Computed values

RbPaAt6 (C2/m) | r2SCAN+rVV10 | mean Bader charge (Rb): 0.86 e | mean Bader charge (Pa): 1.97 e | mean Bader charge (At): -0.47 e
C14H10O4N2 (P-1) | r2SCAN+rVV10 shifted to the HSE06 gap | computed onset above band gap: 0.49 eV | onset of direct absorption at 10 per μm: 3.59 eV | direct absorption at 589 nm: 0.00 per μm | efficiency of an ideal solar cell 0.5 μm thick by direct absorption: 1.9 %
K2PrInI6 (R3) | r2SCAN+rVV10 (remark: 4f levels left out) | computed band gap: 2.57 eV
Rb2AgRhCl6 (Fm-3m) | r2SCAN+rVV10 | formation energy: -1.48 eV per atom
AgZn3InS5 (P1) | r²SCAN | bulk over shear modulus: 2.71 | longitudinal sound speed: 4.82 km/s | transverse sound speed: 2.39 km/s | mean sound speed: 2.69 km/s | Debye temperature: 288 K | minimum lattice thermal conductivity: 0.69 W/(m K)
CaUPd6 (P4/mmm) | r²SCAN | states at the Fermi level: 0.32 per eV per atom
AgZn2WO6 (P21/c) | r2SCAN shifted to the HSE06 gap | refractive index at 589 nm (at 20° from a): 1.85 | refractive index at 589 nm (along b): 2.72 | refractive index at 589 nm (at 49° from c): 2.82
Ti2RuAl (P4/mmm) | r²SCAN | nearest neighbours (Ti–Ru): 2.66 Å | nearest neighbours (Ti–Al): 2.74 Å
ordered Hf0.2Ti0.8Mn (P4/mmm) | r²SCAN | nearest neighbours (Ti–Mn): 2.61 Å | nearest neighbours (Hf–Mn): 2.89 Å
RbPuS4 (P4/nbm) | HSE | computed band gap: 2.09 eV
Mg2IrIn (P63/mmc) | r²SCAN | mean Bader charge (Mg): 1.53 e | mean Bader charge (Ir): -3.07 e | mean Bader charge (In): 0.01 e
SrCu2SbAs (P4/nmm) | r²SCAN | absorption of a small sphere in water (400 to 700 nm): 15 μm²/μm³ | absorption of a small sphere in water (700 to 1350 nm): 11 μm²/μm³